Simulation summary

monoclinic HfO2 [P21/c], Ca on Hf's site next to interstitial Li, charge 0, spin 1/2, about C1 symmetry, nucleus: Hf with 7 O at 2.05 to 2.20 Å, 3.52 Å from the atom with the most spin by PBEsol on HSE06 geometries (remark: this charge is never the stable one; the isotropic part lacks core polarization) → isotropic hyperfine coupling constant of ¹⁷⁷Hf -8.61 MHz, ¹⁷⁷Hf anisotropic hyperfine parameter b (A∥ = a + 2b) 0.37 MHz